First-principles data

Formula	Space group	System	Theory	Result
Al8NP7	P-4m2, tetragonal	at 6 gigapascals	MS1	average volume per atom 18.0 Å^3/atom
BaPbGa2Al2Se8	P422, tetragonal	-	r2SCAN+rVV10	ΔHf -1.10 eV atom⁻¹